Computed values

Compound & Method & Refractive index in the long-wavelength limit & Optical permittivity ε_opt & Index of refraction at 589 nm & Lowest photon energy with direct absorption coefficient α_dir ≥ 1 μm⁻¹ [eV] & Theoretical E_onset − Eg [eV] & Lowest photon energy with direct absorption coefficient α_dir ≥ 10 μm⁻¹ [eV] \\
\hline
Yb2Mn2O7 pyrochlore & r²SCAN+U shifted to the HSE06 gap & 2.34 & 5.50 & 2.45 & 2.87 & 0.15 & 4.19 \\